Formula & Space group & Case & Method & Result \\
\hline
BaPdZnGa intermetallic & R3m & - & r²SCAN & formation energy per atom -0.5 eV per atom \\
MgZnO2 & P-4m2 & +2% biaxial strain in the (001) plane, other dimensions held & PBEsol & ΔE vs. the undeformed cell 7.542 meV per atom; average in-plane stress (tensile positive) 5.192 GPa \\
kesterite Cu$_{2}$ZnGeTe$_{4}$ & - & biaxially strained by -0.5% in the (110) plane & HSE06 & calculated band gap 0.7 eV \\
magnesium zinc telluride (MgZn$_{5}$Te$_{6}$) & P3m1 & (10-10) biaxial strain, ε$_{∥}$ = +1.6%, ε$_{⊥}$ = 0 & TPSSh & calculated band gap 1.9 eV \\